Computed values

At the DFT-PBEsol level, the (010) surface plane of Cu2AgLa8 (#12) (thickness t = 7.7 Å) shows a work function Φ of 3.1 eV.
According to DFT-PBEsol, the (10-10) surface of FeNiGe (P63/mmc) (10.4 Å film) (remark: not the ground state) has a work function Φ of 4.9 eV.
At the DFT-PBEsol level, the (001) surface plane of monoclinic Co2NiSe4 (#12) (thickness t = 15.8 Å) shows a work function Φ of 5.1 eV.
According to DFT-r2SCAN, the (10-11) surface plane of AlGa2La4 (#166) (thickness t = 13.3 Å) has a work function Φ of 2.7 eV.
At the DFT-PBEsol level, the (010) surface plane of FeMnB2 (#38) (thickness t = 8.7 Å) shows a work function Φ of 4.7 eV.
At the DFT-PBEsol level, the (100) surface plane of Y2BaO2 (#139) (thickness t = 7.9 Å) shows a work function Φ of 2.4 eV.
According to DFT-PBEsol, the (10-10) surface of SrMgAu2Ga2 (P-3m1) (15.4 Å film) has a work function Φ of 4.4 eV.
According to HISS+SOC, the (001) surface of HfPtGe (Pnma) (15.3 Å film) has a work function Φ of 4.3 eV.
At the DFT-PBEsol level, a thin (001)-oriented layer of AuRa2O3 (thickness t ≈ 13 Å (ordered-cell indices)) shows a work function Φ of 1.5 eV.
According to DFT-PBEsol, the (100) surface plane of ZnRh3Hf4 (#139) (thickness t = 11.6 Å) (remark: doubtful: the cells may differ in a second way, such as a distortion that only some of them made, so their differences needn't come from the stated change) has a work function Φ of 4.2 eV.
At the DFT-PBEsol level, a (110) film of MnPtCuAl (about 11 Å thick, with In for the outermost Al) shows a work function Φ of 4.5 eV.
According to mBEEF, the (010) surface plane of PtLaMg2 (#63) (thickness t = 5.2 Å) has a work function Φ of 2.7 eV.
According to BEEF-vdW, the (11-20) surface plane of Ni3Pt (#166) (thickness t = 5.2 Å) has a work function Φ of 5.0 eV.
According to DFT (LDA), the (11-20) surface of AuCuSnBi (P3m1) (6.5 Å film) has a work function Φ of 4.7 eV.
At the r2SCAN+rVV10+SOC level, the (100) surface plane of Pd3Ca2 (#127) (thickness t = 14.0 Å) shows a work function Φ of 3.2 eV.
At the DFT-r2SCAN level, the (001) surface plane of β-Mn-type Ag2Pd3S (thickness t = 5.4 Å) shows a work function Φ of 5.0 eV.
At the BEEF-vdW level, the (001) surface of EuGa (C2/m) (5.2 Å film) shows a work function Φ of 2.9 eV.
According to vdW-DF, the (100) surface plane of Ni2ScP2 (#139) (thickness t = 7.4 Å) has a work function Φ of 4.0 eV.
At the DFT-PBEsol level, a thin (010)-oriented layer of AlCa2Si (approximately 11 Å thick, indexed in the ordered unit cell, with Sr on the outermost Ca sites) shows a work function Φ of 3.1 eV.
In experiments on WO2 (P21/c), the work function is 4.95 eV. According to DFT-PBEsol, the (101) surface plane of rutile-type tungsten(IV) oxide (thickness t = 7.1 Å) has a work function Φ of 3.8 eV.
At the DFT-PBEsol level, the (001) surface plane of cobalt metagermanate (CoGeO3) (#15) (thickness t = 7.4 Å) shows a work function Φ of 5.4 eV.
At the DFT-PBEsol level, the (001) surface plane of Zn3Zr2 (#63) (thickness t = 4.2 Å) shows a work function Φ of 4.0 eV.
According to DFT-r2SCAN, the (001) surface of MgIrO4 (P21/c) (5.0 Å film) has a work function Φ of 5.9 eV.
At the DFT-r2SCAN level, the (101) surface plane of Bi2CoTi4 (#140) (thickness t = 10.9 Å) shows a work function Φ of 3.8 eV.